First-principles data

## GaSb system at a strain level of +0.6 percent
VASP (mBJ) results
radiative B coefficient: 0.923 10⁻¹⁰ cm³/s
log₁₀ C_p (direct Auger): -29.00 cm⁶/s
valley offset ΔE from Γ to the lower of X and L: 0.189 eV